Nb5As4 (I4/m) | DFT-PBE | formation energy -0.6 eV per atom
orthorhombic CuSn3O4 (No. 25) | MACE-MPA-0 (machine-learned potential) (remark: doubtful: it includes the strain energy of another functional's geometry) | formation energy -1.2 eV per atom
trigonal NbTa2C3 (No. 164) | DFT-r2SCAN | formation energy -0.7 eV per atom
tetragonal K2TaSbO6 (No. 123) | DFT-r2SCAN | formation energy -2.4 eV per atom
Ba3TiO5 (I4/mcm) | LAK (remark: doubtful: it includes the strain energy of another functional's geometry) | formation energy -3.2 eV per atom
monoclinic ScTaCl8 (No. 3) | PET-OMat-S+D3(BJ) (machine-learned potential) | formation energy -1.9 eV per atom
GeF2 (P212121) | DFT-PBE (remark: doubtful: it includes the strain energy of another functional's geometry) | formation energy -2.1 eV per atom [observed: formation enthalpy = -157.35 kcal/mol (298 K)]
monoclinic SnCO4 (No. 5) | MACE-MPA-0+D3(BJ) (machine-learned potential) | formation energy -1.4 eV per atom
rhombohedral Y4AlN5 (No. 166) | MACE-MPA-0 (machine-learned potential) | formation energy -1.5 eV per atom
tetragonal Cu2Mn2AsBi (No. 99) | SevenNet-l3i5 (machine-learned potential) | formation energy 0.1 eV per atom
orthorhombic HfNbSnO6 (No. 44) | DFT-PBE | formation energy -2.4 eV per atom
rhombohedral GaAlO3 (No. 161) | DFT-PBE | formation energy -2.4 eV per atom
monoclinic K2MgMnF6 (No. 12) | DFT-PBE | formation energy -2.9 eV per atom
trigonal Cd5ZnS3Se3 (No. 156) | PBE+D4 | formation energy -0.6 eV per atom
tetragonal CsCu4Se3 (No. 123) | PET-OMAD-S (machine-learned potential) | formation energy -0.4 eV per atom
Ta6VSiC4 (P-6m2) | rSCAN (remark: doubtful: it includes the strain energy of another functional's geometry) | formation energy -0.5 eV per atom